reaction of the H<sub>2</sub>PO<sub>4</sub>⁻ anion with Ga(OH)<sub>2</sub>(H<sub>2</sub>O)–NHGa(OH)<sub>2</sub>(H<sub>2</sub>O) (model compound for GaN) that cleaves the Ga–N linkage in water, 3 additional explicit waters, etchant concentration 1 mol/L, via initial coordination of the entering group to the metal by ωB97M-V/SMD//B3LYP-D4 (remark: this method missed its lab check; the metal has fewer neighbors than in many solids, so may react far more easily than its film; the metal may hold too few waters; ωB97M-V's barriers on metals are below measured ones; forms with a further bridge, which can be much lower, were left out) => ΔG‡ component at 25 °C from the electronic energy in vacuum -38.2 kJ/mol, continuum solvation contribution to ΔG‡ at 25 °C 89.7 kJ/mol, ΔZPVE term in ΔG‡ (25 °C) -1.1 kJ/mol, thermal enthalpy contribution to ΔG‡ at 25 °C -3.5 kJ/mol, ΔG‡ − ΔH‡ at 25 °C (entropic term, −TΔS‡) 10.0 kJ/mol
Ge–O bond cleavage in Ge(OH)<sub>3</sub>-OSiH<sub>3</sub> (a cluster model of SiGe oxide) by HCl in aqueous solution, explicit solvation by 3 extra waters, 1 molar etchant in preassociated form, associative channel by ωB97M-V/SMD//B3LYP-D4 (remark: this method missed its lab check) => ΔG‡ component at 25 °C from the electronic energy in vacuum -121.4 kJ/mol, continuum solvation contribution to ΔG‡ at 25 °C 88.9 kJ/mol, ΔZPVE term in ΔG‡ (25 °C) 8.2 kJ/mol, thermal enthalpy contribution to ΔG‡ at 25 °C 1.4 kJ/mol, ΔG‡ − ΔH‡ at 25 °C (entropic term, −TΔS‡) 53.0 kJ/mol
the aqueous cleavage of the Si-O bond of Si(OH)3-OSn(OH)3 (a cluster model of a silicate of Sn) by F⁻, 3 further explicit waters, etchant at 1 mol/L, associative path by ωB97M-V/SMD//B3LYP-D4 (remark: this method missed its lab check; the metal has fewer neighbors than in many solids, so may react far more easily than its film; the metal may hold too few waters; forms with a further bridge, which can be much lower, were left out) => ΔG‡ component at 25 °C from the electronic energy in vacuum 73.0 kJ/mol, continuum solvation contribution to ΔG‡ at 25 °C -7.9 kJ/mol, ΔZPVE term in ΔG‡ (25 °C) -10.2 kJ/mol, thermal enthalpy contribution to ΔG‡ at 25 °C -4.7 kJ/mol, ΔG‡ − ΔH‡ at 25 °C (entropic term, −TΔS‡) 10.8 kJ/mol
Si-Ge bond breaking by H2O in the water-solvated SiH<sub>2</sub>(OH)-Ge(GeH<sub>3</sub>)<sub>3</sub> cluster model of SiGe, direct mechanism in pure water, no adduct, 3 extra explicit H2O by ωB97M-V/SMD//B3LYP-D4 (remark: this method missed its lab check; ωB97M-V's barriers for Ge and SiGe are far above those from measured etch rates) => ΔG‡ component at 25 °C from the electronic energy in vacuum 87.6 kJ/mol, continuum solvation contribution to ΔG‡ at 25 °C -60.0 kJ/mol, ΔZPVE term in ΔG‡ (25 °C) -3.4 kJ/mol, thermal enthalpy contribution to ΔG‡ at 25 °C 0.1 kJ/mol, ΔG‡ − ΔH‡ at 25 °C (entropic term, −TΔS‡) 41.7 kJ/mol
bond-cleaving attack of F⁻ in water on the Hf–N bond of Hf(OH)<sub>3</sub>-NH<sub>2</sub> (a model cluster for an oxidized Hf nitride surface), 3 additional explicit waters, etchant concentration 1 mol/L, via initial coordination of the entering group to the metal by ωB97M-V/SMD//B3LYP-D4 (remark: this method missed its lab check; the metal has fewer neighbors than in many solids, so may react far more easily than its film; the metal may hold too few waters; ωB97M-V's barriers on metals are below measured ones) => ΔG‡ component at 25 °C from the electronic energy in vacuum -2.6 kJ/mol, continuum solvation contribution to ΔG‡ at 25 °C 43.3 kJ/mol, ΔZPVE term in ΔG‡ (25 °C) 2.0 kJ/mol, thermal enthalpy contribution to ΔG‡ at 25 °C -2.9 kJ/mol, ΔG‡ − ΔH‡ at 25 °C (entropic term, −TΔS‡) 6.1 kJ/mol
oxidative attack of the HO<sub>2</sub>⁻ ion in water on the Si–Si bond of SiF<sub>2</sub>-Si at a (100)-type edge of the hydrogen-terminated Si10 cage model of silicon, 3 additional explicit water molecules, 1 M etchant, stepwise oxidation by ωB97M-V/SMD//B3LYP-D4 (remark: this method missed its lab check; rough, as its top isn't a saddle) => ΔG‡ component at 25 °C from the electronic energy in vacuum -90.6 kJ/mol, continuum solvation contribution to ΔG‡ at 25 °C 54.2 kJ/mol, ΔZPVE term in ΔG‡ (25 °C) 6.4 kJ/mol, thermal enthalpy contribution to ΔG‡ at 25 °C 0.4 kJ/mol, ΔG‡ − ΔH‡ at 25 °C (entropic term, −TΔS‡) 55.4 kJ/mol
the aqueous cleavage of the Si-Si bond of Si(OH)3-SiH3 (a cluster model of silicon) by HF2⁻, 3 further explicit waters, etchant at 1 mol/L, associative path by ωB97M-V/SMD//B3LYP-D4 (remark: this method missed its lab check) => ΔG‡ component at 25 °C from the electronic energy in vacuum -100.1 kJ/mol, continuum solvation contribution to ΔG‡ at 25 °C 75.8 kJ/mol, ΔZPVE term in ΔG‡ (25 °C) 15.0 kJ/mol, thermal enthalpy contribution to ΔG‡ at 25 °C -2.8 kJ/mol, ΔG‡ − ΔH‡ at 25 °C (entropic term, −TΔS‡) 58.8 kJ/mol
the aqueous cleavage of the B-O bond of B(OH)F-OSi(OH)3 (a cluster model of borosilicate glass) by H3PO4, 3 further explicit waters, etchant at 1 mol/L, associative path by ωB97M-V/SMD//B3LYP-D4 (remark: this method missed its lab check) => ΔG‡ component at 25 °C from the electronic energy in vacuum 51.9 kJ/mol, continuum solvation contribution to ΔG‡ at 25 °C -8.4 kJ/mol, ΔZPVE term in ΔG‡ (25 °C) 0.2 kJ/mol, thermal enthalpy contribution to ΔG‡ at 25 °C -2.5 kJ/mol, ΔG‡ − ΔH‡ at 25 °C (entropic term, −TΔS‡) 5.6 kJ/mol
aqueous Si-N bond-breaking etch reaction between two HF molecules and the Si(NH<sub>2</sub>)<sub>3</sub>-NHSiH<sub>3</sub> cluster model of SiN_x, explicit solvation by 3 extra waters, 1 molar etchant in preassociated form, associative channel by ωB97M-V/SMD//B3LYP-D4 (remark: this method missed its lab check; probably overstates the barrier, as another protonated group would leave first; ωB97M-V's Si-N barriers are far below those from measured etch rates) => ΔG‡ component at 25 °C from the electronic energy in vacuum 33.1 kJ/mol, continuum solvation contribution to ΔG‡ at 25 °C 18.2 kJ/mol, ΔZPVE term in ΔG‡ (25 °C) -8.5 kJ/mol, thermal enthalpy contribution to ΔG‡ at 25 °C -3.7 kJ/mol, ΔG‡ − ΔH‡ at 25 °C (entropic term, −TΔS‡) 7.6 kJ/mol
the aqueous cleavage of the Si-Cl bond of Si(OSiH3)3-Cl (a cluster model of SiO2 with leftover Cl) by acid hydrolysis with H3O⁺, 3 further explicit waters, etchant at 1 mol/L, associative path by ωB97M-V/SMD//B3LYP-D4 (remark: this method missed its lab check; probably too high, as the hydronium must stay beside the bond) => ΔG‡ component at 25 °C from the electronic energy in vacuum 24.4 kJ/mol, continuum solvation contribution to ΔG‡ at 25 °C -27.9 kJ/mol, ΔZPVE term in ΔG‡ (25 °C) 14.7 kJ/mol, thermal enthalpy contribution to ΔG‡ at 25 °C -6.5 kJ/mol, ΔG‡ − ΔH‡ at 25 °C (entropic term, −TΔS‡) 74.2 kJ/mol
wet chemical oxidation of the Si-Si bond in silicon (cluster model Si(SiH<sub>3</sub>)<sub>2</sub>F-SiH<sub>3</sub>) by aqueous HO<sub>2</sub>⁻, 3 additional explicit water molecules, 1 M etchant, stepwise oxidation by ωB97M-V/SMD//B3LYP-D4 (remark: this method missed its lab check; rough, as its top isn't a saddle) => ΔG‡ component at 25 °C from the electronic energy in vacuum 64.1 kJ/mol, continuum solvation contribution to ΔG‡ at 25 °C -24.4 kJ/mol, ΔZPVE term in ΔG‡ (25 °C) -7.3 kJ/mol, thermal enthalpy contribution to ΔG‡ at 25 °C 0.7 kJ/mol, ΔG‡ − ΔH‡ at 25 °C (entropic term, −TΔS‡) -3.3 kJ/mol
aqueous oxidation of the Si-Si bond of SiF-Si across the dimer of a nine-atom cage cut from Si(100) and capped with H (a cluster model of silicon) by HO2⁻, 3 additional explicit water molecules, 1 M etchant, stepwise oxidation by ωB97M-V/SMD//B3LYP-D4 (remark: this method missed its lab check) => ΔG‡ component at 25 °C from the electronic energy in vacuum 110.0 kJ/mol, continuum solvation contribution to ΔG‡ at 25 °C -51.6 kJ/mol, ΔZPVE term in ΔG‡ (25 °C) -7.9 kJ/mol, thermal enthalpy contribution to ΔG‡ at 25 °C -1.9 kJ/mol, ΔG‡ − ΔH‡ at 25 °C (entropic term, −TΔS‡) 4.4 kJ/mol
wet chemical oxidation of the Ga-As bond in GaAs (cluster model Ga(OH)<sub>2</sub>(H<sub>2</sub>O)-AsH<sub>2</sub>) by aqueous H<sub>2</sub>O<sub>2</sub>, 1 further explicit water, etchant at 1 mol/L, multistep oxidation by ωB97M-V/SMD//B3LYP-D4 (remark: this method missed its lab check; B3LYP-D4 and ωB97M-V disagree, so the saddle may be misplaced; probably too high, as this functional overestimates saddles with a long O-O bond; the metal has fewer neighbors than in many solids, so may react far more easily than its film; the metal may hold too few waters; ωB97M-V's barriers on metals are below measured ones) => ΔG‡ component at 25 °C from the electronic energy in vacuum 30.6 kJ/mol, continuum solvation contribution to ΔG‡ at 25 °C 36.4 kJ/mol, ΔZPVE term in ΔG‡ (25 °C) -0.3 kJ/mol, thermal enthalpy contribution to ΔG‡ at 25 °C -1.2 kJ/mol, ΔG‡ − ΔH‡ at 25 °C (entropic term, −TΔS‡) 51.7 kJ/mol
aqueous cleavage of the Si-H bond of Si(OSiH3)3-H (a cluster model of silicon's native oxide) by OH⁻ with N(CH3)4⁺, explicit solvation by 3 extra waters, 1 molar etchant in preassociated form, associative channel by ωB97M-V/SMD//B3LYP-D4 (remark: this method missed its lab check) => ΔG‡ component at 25 °C from the electronic energy in vacuum 99.2 kJ/mol, continuum solvation contribution to ΔG‡ at 25 °C -31.2 kJ/mol, ΔZPVE term in ΔG‡ (25 °C) -16.9 kJ/mol, thermal enthalpy contribution to ΔG‡ at 25 °C 1.4 kJ/mol, ΔG‡ − ΔH‡ at 25 °C (entropic term, −TΔS‡) -4.1 kJ/mol
HF attack on a SiH(OH)<sub>2</sub>-GeH<sub>3</sub> cluster representing SiGe with Si–Ge bond rupture in aqueous medium, associative attack at 1 molar etchant, with 3 more water molecules included explicitly by ωB97M-V/SMD//B3LYP-D4 (remark: this method missed its lab check; ωB97M-V's barriers for Ge and SiGe are far above those from measured etch rates) => ΔG‡ component at 25 °C from the electronic energy in vacuum 55.2 kJ/mol, continuum solvation contribution to ΔG‡ at 25 °C -54.9 kJ/mol, ΔZPVE term in ΔG‡ (25 °C) 4.5 kJ/mol, thermal enthalpy contribution to ΔG‡ at 25 °C -0.5 kJ/mol, ΔG‡ − ΔH‡ at 25 °C (entropic term, −TΔS‡) 49.2 kJ/mol
oxidative attack by H<sub>2</sub>O<sub>2</sub> on the Ge–H bond of Ge(OH)<sub>3</sub>-H in water, 3 additional explicit water molecules, 1 M etchant, stepwise oxidation by ωB97M-V/SMD//B3LYP-D4 (remark: this method missed its lab check; probably too high, as this functional overestimates saddles with a long O-O bond; ωB97M-V's barriers for Ge and SiGe are far above those from measured etch rates) => ΔG‡ component at 25 °C from the electronic energy in vacuum 27.9 kJ/mol, continuum solvation contribution to ΔG‡ at 25 °C 52.1 kJ/mol, ΔZPVE term in ΔG‡ (25 °C) 4.5 kJ/mol, thermal enthalpy contribution to ΔG‡ at 25 °C -3.9 kJ/mol, ΔG‡ − ΔH‡ at 25 °C (entropic term, −TΔS‡) 59.3 kJ/mol